At the r²SCAN+rVV10 level, a sheet of monoclinic SnPtS2Se2 [C2/m, #12] (2 layers) shows an E_vac − E_CBM of 4.95 eV.
According to PBE, a sheet of ordered SnGePI0.5Br0.5 (remark: doubtful) has an E_vac − E_CBM of 4.26 eV.
At the PBE+D4 level, the (100) facet of monoclinic magnesium metasilicate [C2/m, #12] (18.8 Å film) shows an E_vac − E_CBM of 3.31 eV.
At the PBE0@PBE level, a (110) film of cesium chloride (about 8 Å thick, with Rb for the outermost Cs) shows an E_vac − E_CBM of 0.74 eV.